Simulation summary

At the r2SCAN+rVV10 level, the reaction B-O + HCl → B-Cl + H-O of one molecule with one B-O bond in borophosphosilicate glass with a 3:2:14 molar ratio of boron to phosphorus to silicon (model composition Si₂₈B₆P₄O₇₅) (at one 1.38 Å bond picked as typical, with the attacked B bonded to 3 O, and the leaving O to 1 B and 1 P at an angle of 142° to the bond, before the molecule comes) (remark: the glass is a bond-switching model) shows a Bader charge of the attacked B of 2.43 e and a Bader charge of the leaving O of -1.59 e. At the r2SCAN+rVV10 level, the reaction B-C + HF → B-F + H-C of one molecule with one B-C bond in SiBCN (amorphous, 8 at% H, model formula Si₂₈B₂₄N₅₄C₈H₁₀) (at one 1.64 Å bond picked for a low product, with the attacked B bonded to 1 N and 2 C, and the leaving C to 2 B and 2 Si at angles of 91°, 117° and 121° to the bond, before the molecule comes) (remark: the glass is a bond-switching model) shows a Bader charge of the attacked B of 1.93 e and a Bader charge of the leaving C of -2.56 e.